Computed values

formula & space group & method & CBM effective mass [m0] \\
\hline
PdSe2Br6 & P-1, no. 2 & rVV10 & 1.16 \\
Ga4Sb3PS4 & Cm & LDA & 0.38 \\